First-principles data

Crystal  Symmetry  Case  Theory  Remark  Result
Li2CdSnS4  I-42m  (001)-plane biaxial strain: +3%, cell clamped out of plane  r2SCAN+D3(BJ)  -  ε∞ (isotropic average) 4.644; zero-frequency electronic refractive index (directional average) 2.155; birefringence (ne − no) -0.120
chalcopyrite CuGaTe2  I-42d  -3% uniaxial strain along [110]  HSE06  -  volume per atom 27 Å^3/atom
BaSrCaFeSe6  F-43m  -  PBEsol  -  lowest zone-center optical phonon frequency (negative if imaginary) -39.75 cm^-1
CdZn2Te3  C222_1  -  r²SCAN  -  enthalpy of formation -0.6 eV atom⁻¹
Mo3SSe4Te  Cm  -  PET-OMat-S+D3(BJ) (machine-learned potential)  without LO-TO splitting  top zone-centre optical mode 399 cm^-1
ordered AlP0.5As0.25Sb0.25  I-42m  -  r2SCAN+rVV10  -  enthalpy of formation -0.5 eV atom⁻¹
FeNi2Te4  C2/m  -  HSE06  -  theoretical electronic band gap 0.0 eV
ScYAlN3  P-3m1  -  PBEsol  -  volume per atom 11 Å^3/atom